When LiW₄Si₉P₁₅ (#164) is calculated with r²SCAN+rVV10, the incompressibility is 54 GPa.

We ran DFT (r2SCAN) on the (112̄0) surface plane of Sc₅Pd₄Pt₅ZnSn₄ (#160) and found that its surface energy per unit area is 1.21 J/m².

We ran r²SCAN+rVV10 on Ga₄Te₃Se (#194) and found that its atomic volume is 28.9 Å3/atom.

We ran DFT (r2SCAN) on KB₃CN₂ (#38) and found that its enthalpy of formation is -0.92 eV per atom.